Calculated properties

Q: What does optB88-vdW give for a (110) slab of Ag7 Cu3 (P4/mmm) (6.0 Å thick layer) (remark: doubtful: it includes the strain energy of another functional's geometry)?
A: The E_surf is 1.27 J/m^2.

Task: estimate the r²SCAN result for Sc5 Sn1 Te5 (C2/m).
Answer: computed E_gap 0.00 eV

Task: estimate the r²SCAN result for the neutral H interstitial in Al1 Fe8 (I4/mmm) (27-atom host supercell, Al-rich regime).
Answer: ΔE_f 0.12 eV

Q: What does r2SCAN+rVV10 give for a neutral Mg vacancy in spinel magnesium indium selenide (28-atom simulation cell, with respect to the elemental phases)?
A: The ΔE_f is 4.80 eV.